Calculated properties

rev-vdW-DF2 run on gaseous Cr(acac)3, from the crystal with space group P21/c, 4 formula units per primitive cell finished: dipole moment μ = 0.01 D, lowest normal-mode frequency (harmonic) = 15 1/cm, mean distance between bonded chromium and oxygen atoms = 1.956 Å
DFT-r2SCAN run on V_Al on the Al-terminated (111) surface of CsCl-type OsAl, unreconstructed, termination with the lowest surface energy (remark: not checked against measurements; its lowest form is Os vacancy plus Os on Al's site; this ideal face wouldn't be stable in equilibrium; uses lower magnetic states in which it wasn't relaxed) finished: ν* (Vineyard) = 18 THz, absolute value of the imaginary phonon frequency of the saddle-point configuration = 2.6 THz
LAK on r2SCAN geometries run on bulk SiGe (F-43m) in which 0.926% of the silicon sites are occupied by phosphorus (impurity density 2.2×10²⁰ cm⁻³), ordered alloy supercell, periodic charge-neutral doping, pristine r2SCAN lattice constants, SOC not included (remark: not checked against measurements) finished: ratio of free-electron concentration to dopant concentration = 1
DFT-r2SCAN run on Zr at the Σ9 symmetric tilt boundary with GB plane (114) and tilt axis [1-10] in bcc Mo, Mo-site substitution, d = 1.9 Å from the GB plane, GB area per solute 0.84 nm² (remark: this method missed its lab check) finished: segregation energy ΔE_seg from a bulk Mo substitutional site (negative if bound) = -0.15 eV
DFT-r2SCAN run on interstitial H in a non-crystalline In-Ga-Zn mixed oxide (In:Ga:Zn = 1:3:6 by moles of metal), -1 charge state, OH with O bonded to Zn×3 (1.95/2.00/2.33 Å), d(H···O) = 2.0 Å to the next O (remark: a learned potential made the glass; this method's wavenumbers just missed their lab check) finished: O-H stretching vibration wavenumber without anharmonic correction = 3520 1/cm, O–H bond distance = 0.976 Å, H Bader charge = 0.59 e
r2SCAN ΔSCF on r2SCAN+rVV10 geometries run on Ru(0001)-(2×2) with 0.25 ML of O in hcp sites, C atom (bonded to 2 H and 2 C; one of 2 alike) of intact adsorbed tricarbonyl(1,3-cyclohexadiene)ruthenium, coverage 0.99 × 10¹⁴ cm⁻² (remark: not checked against measurements) finished: core-level C 1s binding-energy shift (relative to C bonded to 2 H and 2 C in gaseous Ru(chd)(CO)3, after adding the adsorbate-free surface's work function) = -0.71 eV, initial-state part of the C 1s shift (relative to C bonded to 2 H and 2 C in gaseous Ru(chd)(CO)3, after adding the adsorbate-free surface's work function) = 0.78 eV, final-state (screening) part of the C 1s shift (relative to C bonded to 2 H and 2 C in gaseous Ru(chd)(CO)3, after adding the adsorbate-free surface's work function) = -1.49 eV
transition-state theory on RPBE//r2SCAN+rVV10 run on amorphous SiO2 with 4.1 OH per nm², reaction O-H* + AlCl3 → O-AlCl2* + HCl (first ligand exchange), 1.45 nm² cell (remark: r2SCAN+rVV10 missed its lab check on barriers; a lower path may exist; one patch of a glass that a learned potential made; the products lie above the transition state) finished: log10 of the rate constant in s⁻¹ from the adsorbed state at 100 °C = 3.0, log10 of the rate constant in s⁻¹ from the adsorbed state at 200 °C = 4.9, log10 of the rate constant in s⁻¹ from the adsorbed state at 300 °C = 6.1, log10 of the rate constant in s⁻¹ from the adsorbed state at 400 °C = 6.9
r2SCAN+rVV10 run on clean Si-Co-Si trilayer-terminated CoSi2(111), surface Co atom (bonded to 7 Si, and to C of the adsorbate; 0.7 Å below the adsorbate-free surface's top heavy atom) beside intact adsorbed CO2, coverage 0.91 × 10¹⁴ cm⁻² finished: minimum bond distance r_min(Co–Si) = 2.28 Å, maximum Co–Si bond length = 2.34 Å, r(Co_surf–C_ads) = 1.85 Å
transition-state theory on ωB97M-V//r2SCAN+rVV10 run on amorphous HfO2 with 6.7 OH per nm², reaction PH2(tBu) → PH(tBu)* + H* (PH2(tBu) = (tert-butyl)phosphine), 1.19 nm² cell, gas at 10 Pa (remark: r2SCAN+rVV10 missed its lab check on sticking probabilities; from a constrained structure, not a true saddle; one patch of a glass that a learned potential made; other bonds change too; the product can fall back, so it assumes a further step that takes 1 s; with estimated vibrations) finished: base-10 logarithm of the per-site net rate in s⁻¹ at 150 °C, assuming no competing reactions = -24.5, base-10 logarithm of the per-site net rate in s⁻¹ at 250 °C, assuming no competing reactions = -22.4, base-10 logarithm of the per-site net rate in s⁻¹ at 350 °C, assuming no competing reactions = -21.0, base-10 logarithm of the per-site net rate in s⁻¹ at 450 °C, assuming no competing reactions = -20.0
r2SCAN+rVV10 run on single Co atom adsorbed on Ta(110) at a biaxial strain of −1.5% (remark: this method missed its lab check on metal adatoms; functionals disagree on its spin) finished: adatom adsorption energy E_ads (gas-phase atom as zero, negative if bound) = -4.692 eV
scalar-relativistic r2SCAN run on pair of neutral V and Lu atoms in vacuum, best candidate found for the electronic ground state finished: splitting between the two lowest-energy electron configurations found (R = 0.45 Å) = 0.99 eV, splitting between the two lowest-energy electron configurations found (R = 0.5 Å) = 0.89 eV, splitting between the two lowest-energy electron configurations found (R = 0.7 Å) = 0.37 eV, splitting between the two lowest-energy electron configurations found (R = 0.8 Å) = 0.73 eV, splitting between the two lowest-energy electron configurations found (R = 0.9 Å) = 0.94 eV, splitting between the two lowest-energy electron configurations found (R = 1 Å) = 0.98 eV
HSE06 on r2SCAN geometries run on GaAs (F-43m) with a substitutional germanium concentration of 1.4×10²¹ cm⁻³ (6.25% of the arsenic sublattice), periodically repeated neutral dopants, lattice constants fixed at the undoped r2SCAN values, no SOC (remark: this method missed its lab check) finished: theoretical energy gap change of the dopant-free host with an equal number of holes in a homogeneous neutralizing background = -0.024 eV, optical band gap widening (undoped host, same hole concentration, jellium background) = 0.633 eV, optical effective mass for the same hole doping modelled by a uniform neutralising background instead of dopants = 0.429 m_0, unscreened Drude plasma frequency of the pure host with equivalent jellium-compensated hole doping = 2.10 eV
DFT-HSE06 run on InGaZnO4 (P2/m, No. 10), S atom occupying an O lattice site, ordered-cation cell, O site, neighbours 2 Ga + 2 Zn, d_avg = 2.03 Å, M = 1 μB (q = +1), M = 0 μB (q = 0), metastable at q = 0 (remark: one charge is never the lowest (negative U); such barriers missed their lab check, and real ones can be far lower) finished: classical barrier to electron trapping by the defect in charge state +1, from configuration-coordinate curves = 0.55 eV, Marcus electron-capture barrier, q = +1 = 0.76 eV, Eb,p (classical, CC diagram, q = 0 before capture) = 0.02 eV, Marcus barrier for hole capture in charge state 0 = 0.01 eV
ωB97M-V//r2SCAN+rVV10 run on ZrCl4 adsorbed on 4H-SiC(0001), with one H on each top Si atom, coverage 1.02 per nm², intact (remark: not checked against measurements) finished: E_slab+ads − E_slab − E_ads,free = -0.41 eV
ωB97M-V//ωB97X-D3(BJ) run on the gas-phase ion-pair formation e⁻ + SnF2Br → SnFBr⁺ + F⁻ + e⁻ (remark: not checked against measurements) finished: thermodynamic threshold (T = 0 K) = 9.59 eV
ωB97X-D3(BJ) run on reactant-side complex along the gas-phase abstraction path from AlCl3 + SiCl3 to AlCl2 + SiCl4, spin doublet finished: r(Al–Cl) of the scissile bond = 2.10 Å, Al-Cl Mayer bond order (bond broken by the reaction) = 1.14, Si-Cl bond distance (bond that forms during the reaction) = 3.35 Å, Si-Cl MBO (bond formed on reaction) = 0.07